{"formula": "HgZnC4N4S4", "sg": "#1", "case": "neutral V_N, periodic cell with 28 atoms", "xc": "GW (G₀W₀@r2SCAN)", "calculated gap between filled and empty levels [eV]": 2.026}
{"formula": "TaVO5", "sg": "#62", "case": "Cr_V, site fraction 1/4", "xc": "PBE0-1/3", "calculated gap between filled and empty levels [eV]": 3.693, "net spin moment of the cell [μB]": 1, "largest spin moment on one atom [μB]": 0.969}
{"formula": "Sb6S2Te7", "sg": "#2", "case": "neutral S_i, periodic cell with 30 atoms", "xc": "DFT (LDA)", "calculated gap between filled and empty levels [eV]": 0.082}
{"formula": "HfZrTiPd4As4", "sg": "#6", "case": "Y_Zr, site fraction 1/4", "xc": "DFT-HSE06", "calculated gap between filled and empty levels [eV]": 0.000}
{"formula": "Ba2LaTaO6", "sg": "#148", "case": "Cr_Ta, site fraction 1/4", "xc": "DFT-HSE06", "calculated gap between filled and empty levels [eV]": 1.991, "net spin moment of the cell [μB]": 1, "largest spin moment on one atom [μB]": 1.008}
{"formula": "ZrRuIrAl", "sg": "#216", "case": "Pd_Ru, site fraction 1/8", "xc": "DFT-HSE06", "calculated gap between filled and empty levels [eV]": 0.000}
{"formula": "Hg3ZnTe4", "sg": "Amm2", "case": "As substituting for Te (next to 3 Hg and 1 Zn), 25% As", "xc": "DFT-PBEsol", "calculated gap between filled and empty levels [eV]": 0.000}
{"formula": "ε-iron monosilicide", "case": "Zn_Si, site fraction 1/16", "xc": "sX-LDA", "remark": "doubtful: the moment doesn't fit the electron count, so bands are partly filled on this k-mesh", "calculated gap between filled and empty levels [eV]": 0.000, "net spin moment of the cell [μB]": 48.49, "largest spin moment on one atom [μB]": 3.464}